DFT results

According to ωB97M-V//r2SCAN+rVV10, a full inhibitor layer of benzoic acid (bound by PhCOOH + OH* → C7H5O2* + H2O) on amorphous HfO2 with 6.7 OH per nm² (1.19 nm² cell, 5.0 molecules per nm²) (remark: r2SCAN+rVV10 missed its lab check on layers' densities and losses; one patch of a glass that a learned potential made) has an average ΔE of reaction per molecule of -0.74 eV. According to transition-state theory on r2SCAN+rVV10, the reaction [C6H6N]* + Ru(chd)(CO)3 → [C6H6N]Ru(chd)(CO)2* + CO (Ru(chd)(CO)3 = tricarbonyl(1,3-cyclohexadiene)ruthenium) at a full inhibitor layer of aniline (bound by aniline → C6H6N* + ½ H2; 4.5 per nm²) on TiN(100) (clean surface) (1.78 nm² cell, gas at 10 Pa) (remark: not checked against measurements; from a constrained structure, not a true saddle; with estimated vibrations) has a log₁₀ of the Arrhenius prefactor for the surface reaction starting from the adsorbed state, in s⁻¹, at 250 °C of 11.3 and a log k (base 10, k in s⁻¹) for the surface reaction from the adsorbed state at 250 °C of -34.1.